Simulation summary

According to isotropic Eliashberg theory in PBEsol, tetragonal AlPtPd4I2 (I4/mmm, tetragonal) has a superconducting critical temperature T_c from the isotropic Eliashberg equations of 0.0 K.
According to isotropic Eliashberg theory in PBEsol, trigonal In2Nb3ScC2 (P3m1, trigonal) has a superconducting critical temperature T_c from the isotropic Eliashberg equations of 0.0 K.
According to isotropic Eliashberg theory in PBEsol, cubic copper(II) telluride (F-43m, cubic) has a superconducting critical temperature T_c from the isotropic Eliashberg equations of 1.0 K.
At the isotropic Eliashberg theory in PBEsol level, tetragonal AuLu2N2 (I4/mmm, tetragonal) shows a superconducting critical temperature T_c from the isotropic Eliashberg equations of 0.0 K.
At the isotropic Eliashberg theory in PBEsol level, hexagonal Pb2TcZr6 (P-62m, hexagonal) shows a superconducting critical temperature T_c from the isotropic Eliashberg equations of 4.2 K.
According to isotropic Eliashberg theory in r2SCAN, tetragonal Au2SrSi2 (I4/mmm, tetragonal) has a superconducting critical temperature T_c from the isotropic Eliashberg equations of 0.7 K.
At the isotropic Eliashberg theory in PBEsol level, SrCu4Ag (Cmmm) shows a superconducting critical temperature T_c from the isotropic Eliashberg equations of 0.0 K.
According to isotropic Eliashberg theory in PBEsol, tetragonal PaAsO (P4/nmm, tetragonal) has a superconducting critical temperature T_c from the isotropic Eliashberg equations of 0.0 K.
At the isotropic Eliashberg theory in PBEsol level, tetragonal PdCaH (P4/mmm, tetragonal) shows a superconducting critical temperature T_c from the isotropic Eliashberg equations of 0.0 K.
According to isotropic Eliashberg theory in PBEsol, BaPtGe3 (I4mm) has a superconducting critical temperature T_c from the isotropic Eliashberg equations of 0.0 K.
At the isotropic Eliashberg theory in PBEsol level, orthorhombic ZnBeSc (Imma, orthorhombic) shows a superconducting critical temperature T_c from the isotropic Eliashberg equations of 1.8 K.
At the isotropic Eliashberg theory in r2SCAN level, LiSnSe2 (I41/amd) shows a superconducting critical temperature T_c from the isotropic Eliashberg equations of 3.4 K.
According to isotropic Eliashberg theory in PBEsol, NaPd3H2 (Cmmm) has a superconducting critical temperature T_c from the isotropic Eliashberg equations of 0.2 K.
At the isotropic Eliashberg theory in PBEsol level, cubic Hg4Cu (Im-3m, cubic) shows a superconducting critical temperature T_c from the isotropic Eliashberg equations of 2.5 K.
At the isotropic Eliashberg theory in PBEsol level, hexagonal Ra2Na3K (P63/mmc, hexagonal) shows a superconducting critical temperature T_c from the isotropic Eliashberg equations of 0.0 K.
At the isotropic Eliashberg theory in PBEsol level, tetragonal Pt3SrP (I4mm, tetragonal) shows a superconducting critical temperature T_c from the isotropic Eliashberg equations of 4.1 K. Experiment gives Pt3SrP (P4/nmm) a superconducting temperature of 8.5 K (single crystal, electrical resistivity).